rutile TiO2 supercell (16 formula units) with 1 La and 1 Sb substituting for Ti atoms, most stable configuration found, fully relaxed cell, P1 symmetry by r²SCAN+rVV10 (remark: not checked against measurements; the rutile cell is partly reconstructed; the rutile cell can't hold a distortion that may lower it) → average Ti bond length 1.950 Å, min. Ti bond length 1.818 Å, effective coordination number (ECoN) of Ti 5.7, largest deviation of Ti from its ideal lattice site 0.19 Å, average Sb bond length 1.995 Å, min. Sb bond length 1.984 Å